{"formula": "inverse spinel zinc orthostannate", "sg": "P4_122", "case": "substitutional Ir impurity at the Zn site, Wyckoff 4a site with 6 O neighbours, mean distance 2.13 Å, chemical potentials set to the elemental phases", "xc": "r²SCAN with HSE06 band edges", "remark": "not checked against measurements", "formation energy with Fermi level in mid gap [eV]": 1.81, "most stable charge with Fermi level in mid gap [e]": 1}
{"formula": "Mg3CdTe4", "sg": "P-43m", "case": "interstitial Si, an ordered alloy, with the pure elements as reservoirs", "xc": "rev-vdW-DF2 with HSE06 band edges", "remark": "a lower state may be missing; not checked against measurements", "formation energy with Fermi level in mid gap [eV]": 2.94, "most stable charge with Fermi level in mid gap [e]": 2}
{"formula": "silicon carbodiimide nitride (Si2CN4)", "sg": "Aea2", "case": "substitutional Pb impurity at the C site, each chemical potential set to the energy per atom of the pure element", "xc": "rev-vdW-DF2 with HSE06 band edges", "remark": "not converged with the cell's size; not checked against measurements", "formation energy with Fermi level in mid gap [eV]": 4.72, "most stable charge with Fermi level in mid gap [e]": -1}
{"formula": "InAl3As4", "sg": "P-43m", "case": "Fe on In's site, an ordered alloy, with the pure elements as reservoirs", "xc": "hybrid DFT (HSE06)", "remark": "a hybrid suits this metal reservoir poorly; not checked against measurements", "formation energy with Fermi level in mid gap [eV]": 0.70, "most stable charge with Fermi level in mid gap [e]": -1, "formation energy with Fermi level at valence band top (charge 0) [eV]": 1.08, "formation energy with Fermi level at valence band top (charge -1) [eV]": 1.77}
{"formula": "MgAl2O4 spinel", "sg": "Fd-3m", "case": "interstitial Pt, with the pure elements as reservoirs", "xc": "r²SCAN with HSE06 band edges", "remark": "a lower state may be missing; not checked against measurements", "formation energy with Fermi level in mid gap [eV]": 8.30, "most stable charge with Fermi level in mid gap [e]": 0.00}
{"formula": "YAG garnet", "case": "substitutional Cd impurity at the Al site, Wyckoff 16a site with 6 O neighbours, mean distance 1.92 Å, chemical potentials set to the elemental phases", "xc": "rev-vdW-DF2 with HSE06 band edges", "remark": "not converged with the cell's size; not checked against measurements", "formation energy with Fermi level in mid gap [eV]": 6.41, "most stable charge with Fermi level in mid gap [e]": -1}
{"formula": "α-GeSe", "sg": "Pnma", "case": "Sr on Ge's site, with the pure elements as reservoirs", "xc": "hybrid DFT (HSE06)", "remark": "not checked against measurements", "formation energy with Fermi level in mid gap [eV]": -3.54, "most stable charge with Fermi level in mid gap [e]": 0.00, "formation energy with Fermi level at valence band top (charge 0) [eV]": -3.54}
{"formula": "ordered In0.5Al0.5P", "sg": "P-4m2", "case": "substitutional Mo impurity at the In site, dopant-favourable growth limit, (Δμ_Mo, Δμ_In) = (-1.16, -0.5) eV with respect to the elements", "xc": "r²SCAN with HSE06 band edges", "remark": "not checked against measurements", "formation energy with Fermi level in mid gap [eV]": 2.76}
{"formula": "MgZnSe2", "sg": "P-4m2", "case": "Er on Mg's site, an ordered alloy, with the pure elements as reservoirs", "xc": "r²SCAN+rVV10 with HSE06 band edges", "remark": "the guest's 4f shell is frozen; not checked against measurements", "formation energy with Fermi level in mid gap [eV]": -0.86, "most stable charge with Fermi level in mid gap [e]": 1}
{"formula": "zircon-type ZrSiO4", "case": "substitutional S impurity at the O site, each chemical potential set to the energy per atom of the pure element", "xc": "rev-vdW-DF2 with HSE06 band edges", "remark": "not checked against measurements", "formation energy with Fermi level in mid gap [eV]": 5.48, "most stable charge with Fermi level in mid gap [e]": 0.00}
{"formula": "MgZn3Se4", "sg": "P-43m", "case": "P on Mg's site, an ordered alloy, with the pure elements as reservoirs", "xc": "hybrid DFT (HSE06)", "remark": "not checked against measurements", "formation energy with Fermi level in mid gap [eV]": 4.71, "most stable charge with Fermi level in mid gap [e]": 1, "formation energy with Fermi level at valence band top (charge +3) [eV]": 2.14, "formation energy with Fermi level at valence band top (charge +2) [eV]": 2.71, "formation energy with Fermi level at valence band top (charge +1) [eV]": 3.39, "formation energy with Fermi level at valence band top (charge 0) [eV]": 5.15}
{"formula": "zinc-blende indium phosphide", "case": "substitutional Ce impurity at the In site, each chemical potential set to the energy per atom of the pure element", "xc": "hybrid DFT (HSE06)", "remark": "a hybrid suits this metal reservoir poorly; not checked against measurements", "formation energy with Fermi level in mid gap [eV]": -1.64, "most stable charge with Fermi level in mid gap [e]": 0.00, "formation energy with Fermi level at valence band top (charge 0) [eV]": -1.64}